Calculated properties

## cubic ordered PuAs0.75P0.25 [Pm-3m], +1% equibiaxial strain in (001)
AM05 results
total magnetic moment per atom: 2.49 μ_B/atom

## monoclinic C4H7I2NS2 [Cc]
PBEsol+D3 results
direction-averaged hole mass mh (harmonic mean): 2.204 m_0

## Cu3TaS3Te [R3m]
M08-HX results
theoretical Eg^dir: 5.391 eV

## orthorhombic Sc2SbSe [Pmmn]
DFT-r2SCAN results
elastic-constant Debye temperature TD: 352.4 K